Calculated properties

compound & symmetry & functional & remark & energy of mixing from YTaCl8 and YTaBr8 in the P2 structure [meV/atom] \\
\hline
TaYBr2Cl6 & P1 & LDA & doubtful: it includes the strain energy of another functional's geometry & 0.653 \\
TaYBr3Cl5 & P1 & LDA & - & -2.234 \\
TaYBr7Cl & P1 & LDA & doubtful: it includes the strain energy of another functional's geometry & -0.430 \\